DFT results

| formula | symmetry | case | method | remark | result |
|---|---|---|---|---|---|
| As2O3 | C2 | sheet, 4 layers | HSE12s | - | conduction band minimum below the vacuum level 1.86 eV |
| NiZr4Ge | I422 | - | hybrid DFT (HSE06) | - | electronic DOS in a window of about ±0.2 eV centered on the Fermi energy 0.836 states/eV per atom |
| manganese sulfide | Cmc2_1 | - | DFT (PBEsol) | - | unit-cell parameter a 3.813 Å; lattice constant b 6.411 Å; c lattice constant 6.318 Å |
| InAuRh2 | P4/mmm | Ga(Au) center, 12.5% Ga | LAK | - | electronic DOS in a window of about ±0.4 eV centered on the Fermi energy 0.748 states/eV per atom |
| Ga3AlP4 | I-42m | Sn substituting for P, 1 in 16 | DFT (r2SCAN) | - | theoretical largest eigenvalue gap in the neighborhood of the Fermi level 0.938 eV; theoretical HOMO-LUMO energy gap ΔE_HL 0.000 eV |
| PtCs2P2 | C2/c | Se(P) center, 1 in 12 | hybrid DFT (HSE06) | doubtful | theoretical largest eigenvalue gap in the neighborhood of the Fermi level 1.060 eV |
| InAg4Au | C2/m | (100) surface plane, 17.3 Å film | r2SCAN-L | doubtful: it includes the strain energy of another functional's geometry | E_surf 0.84 J/m2 |
| Zr3Zn2O | P4132 | (001) surface, 5.4 Å film | DFT (r2SCAN) | - | mean nearest-neighbor separation 2.299 Å; film thickness measured between the outermost atomic centers 4.722 Å; shortest interatomic distance 2.082 Å |